Computed values

amorphous HfO2 with 6.7 F per nm², MoO2Cl2 adsorbed on a full inhibitor layer of butanethiol (bound by BuSH + F* → C4H9S* + HF; 4.2 per nm²), less one molecule per cell,, 1.19 nm² cell, gas at 10 Pa by transition-state theory on r2SCAN+rVV10 (remark: not checked against measurements; one patch of a glass that a learned potential made; the slab has a lower form; with estimated vibrations) → log10 of the equilibrium fractional coverage by the intact molecule at 400 °C, ignoring reactions -6.0